Calculations on an N atom (bonded to 2 C and Hf; one of 3 alike) of intact adsorbed Hf(NMe2)4 on aminated monoclinic HfO2(001) slab with 3.8 NH2 and 3.8 OH per nm², both in bridge sites (coverage 0.95 per nm²) with r²SCAN on r²SCAN+rVV10 geometries (remark: the surface is metastable, as it has a lower form; at best metastable, as a reacted form is lower) yield a net Bader charge of the nitrogen atom in the ground state of -1.26 e, a Bader atomic charge q(N) in the core-hole final state, hole charge counted of -1.19 e, an increase in the adsorbate's Bader electron population with the core hole (an overestimate of the charge transfer) of 0.16 and a highest minus lowest initial-state N 1s core-level shift (CLS) among like atoms of 0.54 eV.
With r²SCAN on r²SCAN+rVV10 geometries, we obtain for an N atom (bonded to 2 C and Hf, and to Rh of the surface; one of 2 alike) of intact adsorbed HfCp(NMe2)3 on clean (111) surface of rhodium (coverage 1.01 per nm²) (remark: partly dissociated, with a bond stretched by over 18%) a net Bader charge of the nitrogen atom in the ground state of -1.20 e, a Bader atomic charge q(N) in the core-hole final state, hole charge counted of -1.18 e and an increase in the adsorbate's Bader electron population with the core hole (an overestimate of the charge transfer) of 0.71.
Calculations on an N atom (bonded to 2 H and N, and to Al of the surface; donating an H bond to N; one of 2 alike) of intact adsorbed N2H4 on clean AlN(10-10) slab (coverage 1.08 per nm²) with r²SCAN on r²SCAN+rVV10 geometries yield a net Bader charge of the nitrogen atom in the ground state of -1.00 e, a Bader atomic charge q(N) in the core-hole final state, hole charge counted of -1.03 e and an increase in the adsorbate's Bader electron population with the core hole (an overestimate of the charge transfer) of 0.30.
Calculations on a surface N atom (bonded to 5 Ti, and to Si of the adsorbate; 0.3 Å above the adsorbate-free surface's top heavy atom) beside intact adsorbed Si(nPr)(OMe)3 on clean TiN(100) slab (coverage 0.56 per nm²) with r²SCAN on r²SCAN+rVV10 geometries yield a net Bader charge of the nitrogen atom in the ground state of -2.00 e and a Bader atomic charge q(N) in the core-hole final state, hole charge counted of -1.61 e.
With r²SCAN, we obtain for Hf on Si's site next to P on Si's site in β-Si3N4 (P63/m) (charge -3) a net atomic charge from Bader analysis for one N atom 2.9 Å from the center of the defect of -2.15 e, a q_Bader(N) averaged over 2 atoms 3.4 Å from the defect center of -2.30 e, a net atomic charge from Bader analysis for one N atom 3.5 Å from the center of the defect of -2.23 e, a net atomic charge from Bader analysis for one Si atom 3.6 Å from the center of the defect of 3.08 e, a net atomic charge from Bader analysis for one Si atom 3.7 Å from the center of the defect of 3.08 e and a net atomic charge from Bader analysis for one Si atom 3.9 Å from the center of the defect of 3.07 e.
Calculations on an N atom (in C9H24N3Zr; bonded to 2 C and Zr; one of 2 alike) of reacted Zr(NEtMe)4 (split into C9H24N3Zr (on Mo and O) and C3H8N (on Mo)) on Mo(110), with half a layer of O in threefold hollows (2×1) (coverage 0.55 per nm²) with r²SCAN on r²SCAN+rVV10 geometries (remark: other products may be lower) yield a net Bader charge of the nitrogen atom in the ground state of -1.28 e, a Bader atomic charge q(N) in the core-hole final state, hole charge counted of -1.20 e, an increase in the adsorbate's Bader electron population with the core hole (an overestimate of the charge transfer) of 0.53 and a highest minus lowest initial-state N 1s core-level shift (CLS) among like atoms of 0.10 eV.
Calculations on an N atom (in NH4, which has no bond to the surface; bonded to 4 H; donating 5 H bonds to O) of reacted NH3 (turned into NH4 (with H from the slab, with no bond to the surface)) on hydroxylated α-Al2O3(0001), with 5.1 terminal OH and 5.1 bridging OH per nm² (coverage 0.73 per nm²) with r²SCAN on r²SCAN+rVV10 geometries (remark: other products may be lower) yield a net Bader charge of the nitrogen atom in the ground state of -1.35 e, a Bader atomic charge q(N) in the core-hole final state, hole charge counted of -1.42 e and an increase in the adsorbate's Bader electron population with the core hole (an overestimate of the charge transfer) of 0.22.
Calculations on an N atom (bonded to 2 C and Hf, and to Zn of the surface; one of 2 alike) of intact adsorbed Hf(NMe2)4 on hydroxyl-terminated wurtzite ZnO(0001) with bridging OH at a surface density of 5.6 nm⁻² (coverage 0.92 per nm²) with r²SCAN on r²SCAN+rVV10 geometries (remark: the slab has an unscreened polarization field; a bond of the surface opens) yield a net Bader charge of the nitrogen atom in the ground state of -1.26 e, a Bader atomic charge q(N) in the core-hole final state, hole charge counted of -1.20 e and an increase in the adsorbate's Bader electron population with the core hole (an overestimate of the charge transfer) of 0.23.
Calculations on an N atom (bonded to 2 C and Si, and to Ge of the surface; one of 2 alike) of intact adsorbed SiH(NMe2)3 on bare Ge(100), with buckled dimers (p(2×2)) (coverage 0.78 per nm²) with r²SCAN on r²SCAN+rVV10 geometries yield a net Bader charge of the nitrogen atom in the ground state of -1.49 e, a Bader atomic charge q(N) in the core-hole final state, hole charge counted of -1.33 e, an increase in the adsorbate's Bader electron population with the core hole (an overestimate of the charge transfer) of 0.29 and a highest minus lowest initial-state N 1s core-level shift (CLS) among like atoms of 0.08 eV.